DFT results

harmonic transition-state theory on RPBE//rev-vdW-DF2 run on splitting of adsorbed O₂ into 2 adsorbed oxygen atoms on the ruthenium (0001) surface carrying 1.9 cyclopentadienyl groups per square nanometer, A = 1.59 nm² (remark: the saddle is mainly another motion than the bond's breaking) finished: log10 kb (s⁻¹ per site, unit coverages) at 300 °C = -16.8
rev-vdW-DF2//r²SCAN+rVV10 run on adsorbed MoO₂Cl₂ on the hydroxylated (001) surface of monoclinic HfO₂, with 7.6 bridging OH groups per nm², adsorbed as the whole molecule, 0.95 per square nanometre (remark: not checked against measurements) finished: adsorption energy (negative if bound) = -1.67 eV
HSE06+rVV10 on r²SCAN+rVV10 geometries run on single Ru atom on free-standing ML 1T-PtS₂ with a top-bottom S vacancy pair at the shortest possible separation (remark: the same calculation in r2SCAN+rVV10 missed its lab check; the empty opening is metastable; a lower state that displaces an atom of the sheet isn't counted) finished: binding energy at the most stable site, relative to the free atom (positive = bound) = 4.75 eV, energy change from an adatom on the pristine sheet to the most stable site = -2.09 eV
LAK on r²SCAN geometries run on a-InGaZnO₄ (cooling rate 270 K/ps), O atom (bonded to 2 In and 1 Zn; 3.99 Å from the defect) at interstitial H (charge -1; as H on metal; nearest metals In at 1.9 Å, In at 1.9 Å, Zn at 2.9 Å, Ga at 3.1 Å and Zn at 3.7 Å) (remark: such values missed their lab check; a learned potential made the glass; usually not the lowest form at this charge) finished: ¹⁷O NMR quadrupolar coupling parameter C_Q = 4.76 MHz
transition-state theory on r²SCAN+rVV10 (no better than guessing on published processes) run on clean TiN(100) vs. a-SiO₂ with 4.1 OH/nm², initial uptake of tricarbonyl(1,3-cyclohexadiene)ruthenium after the inhibitor acetic acid (100 Pa; a full layer wherever it stays), precursor supplied at 10 Pa (remark: this method missed its lab check on sticking probabilities; first steps on ideal surfaces, not a film's selectivity; one patch of a glass that a learned potential made; the slab has a lower form; this approach missed its lab check on selectivity; uptake on TiN(100) may be too low) finished: log10 of the uptake rate on TiN(100) over that on SiO₂ at 150 °C = -27.5, log10 of the uptake rate on TiN(100) over that on SiO₂ at 250 °C = -22.7
r²SCAN-D4/SMD//B3LYP-D4 run on solution-phase reaction HCl + Ga(OH)₂(OGaF₂(H₂O))(H₂O) → GaF₂Cl(H₂O) + Ga(OH)₃(H₂O) (H2O solvent), un-ionized molecules at 1 M in pure water, without explicit solvation (remark: checked against only a few measurements) finished: ΔrG(25 °C) = -17.7 kJ/mol
r²SCAN+rVV10 run on H₂S on p(2×2)-O/Ir(111), 0.25 ML O in fcc hollows, adsorbed as the whole molecule, 0.98 per square nanometre finished: surface deformation energy = 0.10 eV, adsorbate deformation energy = 0.01 eV, adsorbate-slab interaction energy, excluding deformation energies = -1.62 eV, dispersion component of the adsorption energy from the nonlocal correlation functional = -0.27 eV, change in zero-point vibrational energy on adsorption = 0.10 eV, highest-frequency harmonic mode of the adsorbate = 2564 cm⁻¹
LDA on rescaled PBEsol geometries run on Cu [Fm-3m], (112) surface, unreconstructed, vicinal to (111) (remark: not checked against measurements) finished: surface energy per unit area = 2.02 J/m2; vs experiment: Cu (fcc, Fm-3m): mean surface energy 1.75 J/m²
ωB97M-V//ωB97X-D3(BJ) run on gas-phase electron-impact dissociative ionization CF₃CH₂OH + e⁻ → H⁺ + CF₃CHOH + 2e⁻, parent molecule: 2,2,2-trifluoroethanol finished: minimum energy thermochemically required for the reaction at 0 K = 17.49 eV
HSE06 (relaxed in HSE06) run on an O vacancy holding one H in amorphous Ga-Zn oxide (Ga:Zn = 1:1) (remark: a learned potential made the glass; not checked against measurements; leaves out levels buried in the valence band; some of its traps are shallow in r2SCAN, and may ionise in a larger cell) finished: standard deviation across sites of the occupied Kohn–Sham defect state energy, in the -1 charge state = 0.47 eV
ωB97M-V//ωB97X-D3(BJ) run on gas-phase dissociative ionization e⁻ + InMe2(tBu) → InMe(tBu)⁺ + CH3 + 2 e⁻ (remark: not checked against measurements) finished: minimum energy thermochemically required for the reaction at 0 K = 8.34 eV
r2SCAN meta-GGA run on amorphous In-Ga-Zn oxide (In:Ga:Zn = 2:1:2), O atom (bonded to 3 In and 1 Ga; to 3 In without the defect; 3.12 Å from the defect) at an O vacancy holding one H (charge -1; as H on metal; the missing O was bonded to 3 In and 1 Ga; nearest metals Ga at 1.6 Å, In at 2.2 Å, In at 2.4 Å, In at 2.5 Å and Ga at 3.4 Å) (remark: not checked against measurements; a learned potential made the glass; it may ionize in a larger cell; metals trap two of the electrons, and in HSE06 such forms are almost never as stable as charge +1; includes a lasting rearrangement of the glass; without the cell's charged background, about 0.2 eV higher per unit of positive charge; with the core hole its sign may differ) finished: initial-state contribution to the O 1s binding energy shift from the average over O atoms in the defect-free film = 0.29 eV, initial-state O 1s core-level shift (CLS) from the same atom's binding energy in the pristine structure = 0.44 eV
ωB97X-D3(BJ) run on gaseous GeCl2(NMe3)⁺, doublet, cation of: dichloro(trimethylamine)germanium finished: zero-point energy EZP = 3.478 eV
r2SCAN meta-GGA run on Mo at the Σ5 (210)[001] symmetric tilt grain boundary in fcc Rh, one solute atom per 0.81 nm² (remark: only its sign was checked against measurements; the host has moments that may be an artifact) finished: Δ(2γ_int) per solute atom in the Rice-Wang model, solute in the as-cleaved position (negative = embrittling) = 0.34 eV, Δ(2γ_int), solute left at its as-cleaved site = 0.07 J/m2
r²SCAN+rVV10 run on clean NiAl(110) surface with an adsorbed Co_3 cluster, best structure from the search, no reaction with the substrate (remark: this method missed its lab check) finished: binding energy per atom relative to isolated adatoms (positive = bound) = 0.11 eV, adatom detachment energy (one atom, final state an isolated adatom) = 0.27 eV, per-atom atomization energy of the supported cluster, to free atoms and the bare surface = 3.75 eV
optB88-vdW//rev-vdW-DF2 run on *SiClF₃ → *SiF₃ + *Cl on TaSi₂(10-12) (Si-terminated) (remark: not checked against measurements) finished: surface reaction energy ΔE, each adsorbate in its own cell = -0.80 eV